1. AgCl32Cs15I16Pd8 (Cm, No. 8), (011) facet: DFT-r2SCAN surface energy 0.12 J/m2
2. MgAl2Si10O24 (P1): DFT-PBEsol energy of formation -2.81 eV/atom
3. CdSiAsP (I212121), (102) surface: r²SCAN+rVV10 surface energy 0.87 J/m2
4. O8Sn2Ti3 (R32, No. 155): DFT-r2SCAN energy of formation -2.67 eV/atom
5. PSbSnZn (Cc, No. 9): r²SCAN+rVV10 volume 26.3 Å³/atom
6. rhombohedral LaOF (R-3m), (0001) surface: DFT-r2SCAN ionization energy 6.00 eV
7. Fe6HMn2N9 (R3m, No. 160): DFT-r2SCAN net moment 0.00 μB/atom
8. Eu3GaO (Pm-3m, No. 221), (110) facet: DFT-r2SCAN work function 2.41 eV
9. O6RhTaV (P42nm, No. 102): r²SCAN+U bulk modulus 255 GPa
10. BaN4Na2Th2 (R-3m, No. 166): r²SCAN+rVV10 energy of formation -1.16 eV/atom
11. InIrLa (P63/mmc, No. 194), (0001) facet: RPBE adsorption energy of C by RPBE 2.55 eV
12. Cu2O4Sr (I41/a, No. 88): DFT-HSE06 calculated least direct gap 2.31 eV, calculated band gap with spin-orbit coupling 2.31 eV